NbSeO5 (P1) / HSE06 hybrid DFT / theoretical largest Eg near the Fermi energy 4.195 eV / theoretical E_gap (HOMO-LUMO) 4.195 eV